Computed values

Sb-doped GaAs (F-43m, 3.4×10²⁰ cm⁻³, 1.56% of As sites substituted), periodic array of neutral dopants, at the undoped r2SCAN lattice, no spin-orbit coupling by r2SCAN (remark: not checked against measurements) -> ΔEV on doping (host-core aligned) 0.023 eV, VBM spectral weight 99 %, Sb-projected weight of the valence-band edge 3.4 %, conduction-band shift ΔEc relative to the undoped crystal, aligned at the host cores 0.019 eV, unfolded weight at the conduction band edge Ec 98 %, proportion of the CBM wavefunction residing on Sb 0.4 %
InAlP2 (P-4m2) with S on 6.25% of the P sites (1.4×10²¹ cm⁻³), ordered alloy, periodic array of neutral dopants, at the undoped r2SCAN lattice, no spin-orbit coupling by HSE06 on r2SCAN geometries (remark: not checked against measurements) -> ΔEV on doping (host-core aligned) -0.109 eV, VBM spectral weight 95 %, S-projected weight of the valence-band edge 1.9 %, conduction-band shift ΔEc relative to the undoped crystal, aligned at the host cores -0.119 eV, unfolded weight at the conduction band edge Ec 87 %, proportion of the CBM wavefunction residing on S 4.7 %
Sn-substituted α-Ga2O3 (R-3c, 1.56% Sn on the Ga site, 6.5×10²⁰ cm⁻³), periodic array of neutral dopants, at the undoped r2SCAN lattice, no spin-orbit coupling by LAK on r2SCAN geometries (remark: not checked against measurements) -> ΔEV on doping (host-core aligned) -0.026 eV, VBM spectral weight 98 %, Sn-projected weight of the valence-band edge 0.1 %, conduction-band shift ΔEc relative to the undoped crystal, aligned at the host cores -0.064 eV, unfolded weight at the conduction band edge Ec 99 %, proportion of the CBM wavefunction residing on Sn 2.2 %
C-doped GaP (F-43m, 7.7×10²⁰ cm⁻³, 3.12% of P sites substituted), periodic array of neutral dopants, at the undoped r2SCAN lattice, no spin-orbit coupling by TASK on r2SCAN geometries (remark: not checked against measurements) -> ΔEV on doping (host-core aligned) 0.056 eV, VBM spectral weight 99 %, C-projected weight of the valence-band edge 2.3 %, conduction-band shift ΔEc relative to the undoped crystal, aligned at the host cores 0.058 eV, unfolded weight at the conduction band edge Ec 99 %, proportion of the CBM wavefunction residing on C 0.4 %
O-site-doped InGaZnO4 (R3m, I/(I + O) = 1.56 at.%, N_I = 7.7×10²⁰ cm⁻³), crystal with Ga and Zn in separate layers, periodic array of neutral dopants, site beside 1 Ga and 3 Zn, at the undoped r2SCAN lattice, no spin-orbit coupling by r2SCAN (remark: not checked against measurements) -> ΔEV on doping (host-core aligned) 0.002 eV, VBM spectral weight 59 %, I-projected weight of the valence-band edge 17 %, conduction-band shift ΔEc relative to the undoped crystal, aligned at the host cores 0.001 eV, unfolded weight at the conduction band edge Ec 97 %, proportion of the CBM wavefunction residing on I 0.7 %